Calculated properties

crystal  case  functional  remark  result
amorphous In-Ga-Zn-O (In:Ga:Zn = 1:4:1)  O atom (neighbours Ga at 1.79 Å (which has 4 O), Ga at 1.84 Å (5 O), Ga at 2.08 Å (6 O)), quenched sample no. 1, free of defects, convolved with a 1 eV broadening function, energies calibrated on the observed peak of ZnO  r²SCAN with half a core hole  such values missed their lab check; a learned potential made the glass  onset of the O K-edge absorption (where the cross-section reaches 0.25 Mb) 532.89 eV; centroid of the O K-edge absorption (over 528 to 548 eV) 539.48 eV; peak energy of the O K-edge absorption (1st of 3 peaks) 535.3 eV; peak energy of the O K-edge absorption (2nd of 3 peaks) 539.1 eV; peak energy of the O K-edge absorption (3rd of 3 peaks) 543.7 eV
fully OH-capped 4H-SiC(0001) surface, one OH per topmost Si  ordered monolayer of the silanetriol C7H10O3Si (O-H* + R-Si(OH)3 → O-Si(OH)2R* + H2O, R = benzyl)  rev-vdW-DF2  not checked against measurements; on the hexagonally stacked one of this polytype's two terraces; the silanes aren't cross-linked; a small difference, which magnifies errors  reaction energy per added molecule (on going from 3.49 to 4.07 per nm², negative if favourable) 0.2 eV; reaction energy per added molecule (on going from 4.07 to 4.88 per nm², negative if favourable) 3.3 eV